| formula | space group | case | method | remark | result |
|---|---|---|---|---|---|
| Pb₅Sn₃SSe₇ | Pm | neutral Se-on-Pb antisite defect (SePb) (site 2 of 5), periodic cell with 32 atoms | r2SCAN | - | mean outward relaxation of the nearest neighbours around the defect 0.030 angstrom; greatest distance moved by any host atom 0.574 angstrom |
| Rh₂NiAl₃ | P4/mmm | neutral Ni vacancy defect (VNi), periodic cell with 24 atoms | r2SCAN | - | mean outward relaxation of the nearest neighbours around the defect -0.050 angstrom; greatest distance moved by any host atom 0.058 angstrom |
| Zr₂TiMoC₄ | C2/m | neutral C vacancy defect (VC) (next to 1 Mo, 2 Ti and 3 Zr), periodic cell with 32 atoms | r2SCAN | - | mean outward relaxation of the nearest neighbours around the defect 0.115 angstrom; greatest distance moved by any host atom 0.176 angstrom |
| Ti₈C₃N₄ | C2/m | neutral Ti vacancy defect (VTi) (next to 3 C and 2 N), periodic cell with 30 atoms | r2SCAN | - | mean outward relaxation of the nearest neighbours around the defect 0.060 angstrom; greatest distance moved by any host atom 0.094 angstrom |
| W₂VSnS₈ | Imm2 | neutral vanadium-on-W antisite defect, periodic cell with 24 atoms | r²SCAN+rVV10 | - | mean outward relaxation of the nearest neighbours around the defect -0.043 angstrom; greatest distance moved by any host atom 0.046 angstrom |
| ZrTaW₁₄ | Cmmm | neutral W vacancy defect (VW) (site 6 of 6), periodic cell with 32 atoms | r2SCAN | doubtful: the result may have an error that comes from the set-up or the analysis | mean outward relaxation of the nearest neighbours around the defect -0.024 angstrom |
| Tl₂SnTe₅ | Fmmm | neutral Tl-on-Te antisite defect (TlTe) (site 2 of 4), periodic cell with 32 atoms | r2SCAN | - | mean outward relaxation of the nearest neighbours around the defect -0.020 angstrom; greatest distance moved by any host atom 0.333 angstrom |
| Ti6PtSn2 | P-62m | neutral Sn vacancy, 27-atom cell | r2SCAN | - | mean outward relaxation of the nearest neighbours around the defect -0.114 angstrom; greatest distance moved by any host atom 0.196 angstrom |